Calculated properties

HfZrS6 (hafnium zirconium sulfide) [Pm, No. 6], nanosheet, 2-layer slab by PET-OMat-S+D3(BJ) (machine-learned potential) -> energy of cleavage 0.39 J/m2